Computed values

DFT (r2SCAN) predicts that the (100) surface of Al3PAs2 (I-4m2) (10.0 Å film) has an ionisation energy of 5.7 eV. DFT (PBE) predicts that a (112̄0)-oriented ordered Cd₀.₅Zn₀.₅O surface (R3m) (5.1 Å thick film) has a specific surface energy of 0.7 J/m2. r²SCAN+rVV10 predicts that neutral lithium at an interstitial site in beta-silicon nitride (P6₃/m) (28-atom simulation cell) has a calculated largest Eg near the Fermi energy of 4.936 eV and a calculated E_LUMO − E_HOMO of 0.000 eV. As measured, undoped Si3N4 (amorphous) has a band gap of 5.0 eV (298 K). TPSS gives HfZrCo₂Ni₂Si₄ (C2/m) a D(E) averaged from about 0.4 eV below to about 0.4 eV above EF of 0.647 states/eV per atom. DFT (LDA) predicts that a (001) film of TiSi (titanium monosilicide) (~10 Å thick, outermost Si replaced by Al) has a vacuum work function of 4.4 eV. hybrid DFT (HSE06) predicts that a (101̄0)-oriented Na₂ThF₆ surface (P6̄2m) (5.2 Å thick film) has an ionisation energy of 9.1 eV. MACE-MPA-0 (machine-learned potential) predicts that PtAgMg (Imma) has a volume per atom of 19 Å^3/atom. r²SCAN+D3(BJ)-ATM predicts that nitrogen replacing carbon (site 4 of 5) in GeC (germanium carbide) (P3m1) (substituted fraction x = 1/20) (remark: doubtful) has a substitution energy of 0.5 eV. PBE+D3(BJ) gives a neutral antimony antisite on the sulfur site (site 1 of 3) in Sb₂STe₂ (P1) (30-atom simulation cell) a mean outward NN displacement Δr around the defect of -0.045 Å and a maximum host-atom displacement of 0.243 Å. r²SCAN+rVV10 gives KAu₄Sn₂ (I4/mcm) a D(E) averaged from about 0.4 eV below to about 0.4 eV above EF of 0.331 states/eV per atom. DFT (LDA) predicts that TiTaSi4 (Pmma) has a volume per atom of 14 Å^3/atom. DFT (LDA) predicts that lead replacing indium in CuPt-ordered In₀.₅Ga₀.₅Sb (R3m) (substituted fraction x = 1/7) (remark: doubtful: it includes the strain energy of another functional's geometry) has a substitution energy of 0.8 eV. SevenNet-l3i5+D3(BJ) (machine-learned potential) predicts that a neutral Ag-on-S antisite in Ag2GaAlS4 (I-4) (32-atom cell, from the pure elements) has a formation enthalpy of 3.0 eV. DFT (r2SCAN) predicts that LiCrSi2O6 (C2/c) has a cell length a of 9.574 Å, a unit-cell parameter b of 8.604 Å and a unit-cell edge length c of 5.286 Å. DFT (r2SCAN) predicts that Ta substituting for Mo in Sr2ZnMoO6 (I4/m) (1 in 4) has a largest on-site spin moment of 0.092 μB. DFT (r2SCAN) gives a (111)-oriented Co₃Pt surface (Pm3̄m) (6.2 Å thick film) a calculated energy gap of 0.0 eV. HSE06@PBE predicts that a (101̄0)-oriented hexagonal zinc selenide surface (6.9 Å thick film) has a calculated minimum direct band gap of 2.861 eV. Measurements on bulk ZnSe (wurtzite, P63mc) find a band gap of 2.8 eV (300 K, direct). DFT (LDA) gives a (010)-oriented ZrSn₂ surface (Fddd) (12.1 Å thick film) a D(E) averaged from about 0.2 eV below to about 0.2 eV above EF of 0.576 states/eV per atom. DFT (PBE) gives MgInAlO₄ (R3m) an electron band mass of 0.31 mₑ. rev-vdW-DF2 gives a sheet of NiPtO₄ (P2/m) (2L) a mean nearest-neighbour distance of 1.924 Å, a geometric thickness (center to center of the outermost atoms) of 6.204 Å and an average interlayer spacing of 4.266 Å. r²SCAN+D3(BJ) predicts that a sheet of CdGeI6 (P312) (2 layers) has a calculated energy gap of 0.3 eV. DFT (PBE) gives a neutral molybdenum antisite on the tantalum site in TaMo₂N₃ (Pmm2) (24-atom simulation cell) a D(E) averaged from about 0.4 eV below to about 0.4 eV above EF of 0.474 states/eV per atom. DFT (PBE) gives cadmium replacing indium (next to 1 S and 3 Te) in In₂Te₂S (Cm) (substituted fraction x = 1/12) a cell length a of 14.40 Å, a unit-cell parameter b of 4.188 Å, a unit-cell edge length c of 6.236 Å, a mean distance between the dopant and its 4 nearest neighbours of 2.775 Å and a change in cell volume per atom of -0.779 %. MACE-MPA-0 (machine-learned potential) predicts that C16 Zr₂Fe has an enthalpy of formation of -0.1 eV atom⁻¹.